{"compound": "TiW2", "space_group": "P-3m1", "system": "(0001) surface, 8.2 Å film", "method": "PBEsol", "DOS near E_F (about ±0.2 eV) [states/eV per atom]": 0.954}
{"compound": "monoclinic Ni3Sn2Sb2", "space_group": "#12", "system": "(001) slab, film thickness 5.1 Å", "method": "PBEsol", "DOS near E_F (about ±0.2 eV) [states/eV per atom]": 0.569}
{"compound": "L10 MnGa", "space_group": "#123", "system": "(110) slab, film thickness 7.6 Å", "method": "PBEsol", "DOS near E_F (about ±0.2 eV) [states/eV per atom]": 0.753, "spin polarisation in the vicinity of the Fermi level [%]": 7.83, "largest atomic spin magnetic moment [Bohr magnetons]": 2.818}
{"compound": "monoclinic Pb2Sn2S3Se3", "space_group": "#12", "method": "PBE+D3(BJ)", "DOS near E_F (about ±0.2 eV) [states/eV per atom]": 0.452}
{"compound": "4Hb-tantalum diselenide", "system": "ultrathin sheet, 3L", "method": "PBE+D3(BJ)", "DOS near E_F (about ±0.2 eV) [states/eV per atom]": 0.582}
{"compound": "orthorhombic TaWMo", "space_group": "#42", "system": "(100) slab, film thickness 7.9 Å", "method": "PBEsol", "DOS near E_F (about ±0.2 eV) [states/eV per atom]": 0.981}
{"compound": "AuAg", "space_group": "Pmmn", "system": "(010) surface, 12.1 Å film", "method": "revPBE", "DOS near E_F (about ±0.2 eV) [states/eV per atom]": 0.317}
{"compound": "PdPb2", "space_group": "I4/mcm", "method": "r²SCAN", "DOS near E_F (about ±0.2 eV) [states/eV per atom]": 0.497}
{"compound": "monoclinic TaMoO4", "space_group": "#6", "method": "rev-vdW-DF2", "DOS near E_F (about ±0.2 eV) [states/eV per atom]": 0.309}
{"compound": "monoclinic TaW", "space_group": "#12", "system": "(100) slab, film thickness 11.2 Å", "method": "PBEsol", "DOS near E_F (about ±0.2 eV) [states/eV per atom]": 0.953}
{"compound": "orthorhombic ZrNiSi2", "space_group": "#31", "system": "(100) slab, film thickness 5.8 Å", "method": "PBE", "DOS near E_F (about ±0.2 eV) [states/eV per atom]": 0.636}
{"compound": "L12 Fe3Pd", "system": "(111) slab, film thickness 8.6 Å", "method": "PBE", "DOS near E_F (about ±0.2 eV) [states/eV per atom]": 1.222, "spin polarisation in the vicinity of the Fermi level [%]": -78.03, "largest atomic spin magnetic moment [Bohr magnetons]": 2.830}
{"compound": "hexagonal NbSeTe", "space_group": "#186", "system": "ultrathin sheet, 4L", "method": "rev-vdW-DF2", "DOS near E_F (about ±0.2 eV) [states/eV per atom]": 1.028}
{"compound": "PdZn", "system": "(101)-cut slab, thickness ≈ 9 Å, Hg substituted for the outermost Zn", "method": "LDA", "DOS near E_F (about ±0.2 eV) [states/eV per atom]": 0.274}
{"compound": "trigonal Ga2NAs", "space_group": "#156", "method": "PBE+D3(BJ)", "DOS near E_F (about ±0.2 eV) [states/eV per atom]": 0.143}
{"compound": "face-centered cubic cesium", "method": "PBEsol", "DOS near E_F (about ±0.2 eV) [states/eV per atom]": 1.227, "average v_F [10⁵ m/s]": 5.501}